[DFT (PBEsol)] As1 Ge1 Ru2 Sr1 (Cm, #8) (remark: doubtful: it relaxed to a cell whose proportions differ from the given one's by over 8%): volume = 18.7 A^3/atom